DFT results

| crystal | space group | system | functional | remark | result |
|---|---|---|---|---|---|
| Sn5Ge5Si2 | Cm | neutral Si vacancy (site 2 of 2), 36-atom cell | optB88-vdW | doubtful: a label or description may not fit the structure that was computed | density of states within about 0.4 eV of the Fermi level 0.206 states/eV per atom |
| monoclinic CuAgSiSSe2 | P21 | - | r2SCAN | - | calculated band gap 1.2 eV |
| tetragonal Ti4Fe5Ga | P4/mmm | (110) facet, 8.2 Å slab | PBEsol | - | net magnetic moment 0.3 μB/atom |
| rhombohedral Co2MoSi3 | R3m | Ge substituting for Si (GeSi) (site 1 of 3), site fraction 1/12 | r2SCAN+rVV10 | - | substitution energy 0.6 eV |
| ordered Zr0.5Ti0.5S2 | - | Hf substituting for Zr (HfZr) in a sheet, site fraction 1/6 | PBEsol | - | electron affinity 5.7 eV |
| orthorhombic LaPt3Al2 | Cmcm | neutral interstitial La (La_i), 24-site supercell | HSE06 | - | density of states within about 0.4 eV of the Fermi level 0.363 states/eV per atom |
| trigonal TiMoAlN | P-3m1 | C substituting for N (CN) (next to 6 Mo), site fraction 1/8 | r2SCAN+SOC | - | density of states within about 0.4 eV of the Fermi level 0.541 states/eV per atom |
| Y3Se2 | P-3m1 | Te substituting for Se, 1 in 14 | r2SCAN | - | density of states within about 0.4 eV of the Fermi level 0.672 states/eV per atom |
| tetragonal TaPd5Zn4 | P4/mmm | neutral vacant Ta site (VTa), 40-site supercell | r2SCAN+D3(BJ) | - | density of states within about 0.4 eV of the Fermi level 0.319 states/eV per atom |
| orthorhombic perovskite bismuth indate | Pna21 | (010) facet, 5.6 Å slab | HSEsol | - | electron affinity 2.2 eV |
| rhombohedral NiCu2Al2 | R3m | Sn substituting for Al (SnAl) (next to 6 Al and 6 Cu), site fraction 1/14 | LDA | - | density of states within about 0.4 eV of the Fermi level 0.485 states/eV per atom |
| Cu5In | Cmmm | (100) surface, 7.6 Å film | PBEsol | doubtful | density of states within about 0.2 eV of the Fermi level 0.348 states/eV per atom |